Computed values

Compound  Symmetry  System  Method  Remark  Result
indium selenide InSe  -  thin film exposing the (001) face, approx. thickness 9 Å, Pb instead of the outermost In  LDA+SOC  -  DOS within ~0.2 eV of EF 0.424 states/eV per atom
platinum aluminum germanide Pt7AlGe2  No. 139  (1 0 0) surface, 7.9 Å thick layer  DFT-PBEsol  -  DOS within ~0.2 eV of EF 0.558 states/eV per atom
cesium cobalt sulfide CsCo2S2  No. 139  (1 0 0) surface, 3.7 Å thick layer  DFT-r2SCAN  -  DOS within ~0.2 eV of EF 0.714 states/eV per atom; spin polarization ratio near the Fermi energy -55.18 %; maximum spin magnetic moment on a single atom 1.289 μB
ytterbium ruthenium silicide YbRu2Si2  No. 139  (1 0 0) surface, 8.3 Å thick layer  BEEF-vdW  -  DOS within ~0.2 eV of EF 0.514 states/eV per atom
LaPt2Ga  P63/mmc  (11-20) surface, 10.9 Å film  DFT-HSE06  -  DOS within ~0.2 eV of EF 0.399 states/eV per atom
strontium magnesium indium germanide SrMg2InGe  No. 107  (1 0 0) surface, 9.1 Å thick layer  HSEsol  doubtful  DOS within ~0.2 eV of EF 0.323 states/eV per atom
Ba2PtGa  R3m  (11-20) surface, 6.7 Å film  HISS  -  DOS within ~0.2 eV of EF 0.832 states/eV per atom
Ta-W compound Ta5W2  No. 166  -  r2SCAN+rVV10  -  DOS within ~0.2 eV of EF 0.910 states/eV per atom